Simulation summary

CdMn2O4 (space group I41/amd) was studied in r2SCAN+rVV10, where its mass per unit volume equals 5.77 g cm⁻³, its energy relative to competing phases equals -13 meV atom⁻¹ and its cohesive energy (E_coh) equals 4.72 eV per atom.